First-principles data

We ran PBEsol+D3 on tetragonal barium strontium aluminum oxide (Ba$_{2}$SrAlO) [P4/mmm, no. 123] and found that its calculated band gap is 0.0 eV.
When the (110) face of tetragonal palladium aluminum silicide (PdAl$_{4}$Si) [I4$_{1}$/amd, no. 141] (8.4 Å thick film) is calculated with DFT (r2SCAN), the calculated band gap is 0.0 eV.
When orthorhombic cesium silver arsenide (Cs$_{2}$AgAs) [Cmcm, no. 63] is calculated with DD-r2SCANH, the calculated band gap is 2.0 eV.
When the (11-20) surface of Ru4RhNi [P3m1] (8.0 Å film) is calculated with hybrid DFT (HSE06), the calculated band gap is 0.0 eV.
We ran hybrid DFT (HSE06) on the (110) surface of TiCu2Ga [Fm-3m] (8.4 Å film) and found that its calculated band gap is 0.0 eV.
When the (11$\bar{2}$0) face of rhombohedral zinc indium fluoride (ZnInF$_{6}$) [R$\bar{3}$, no. 148] (13.2 Å thick film) is calculated with r2SCAN+rVV10+SOC, the calculated band gap is 0.0 eV.
We ran PBEsol+SOC on B2 ZrCo (remark: not the ground state) and found that its calculated band gap is 0.0 eV.
We ran DFT (PBEsol) on the (100) face of monoclinic copper iridium sulfide (CuIrS$_{2}$) [C2/m, no. 12] (17.5 Å thick film) and found that its calculated band gap is 0.4 eV.